Computed values

r2SCAN+rVV10 predicts that an F atom (bonded to Mg of the surface; one of 2 alike) of reacted NF3 (split into FN (on Mg and O) and 2 × F (on Mg)) on bare, unpassivated (100) MgO (coverage 0.71 per nm²) (remark: other products may be lower) has a r(F_ads–Mg_surf) of 1.90 Å and a vertical offset Δz from the highest non-H atom of the pre-adsorption surface of 2.1 Å.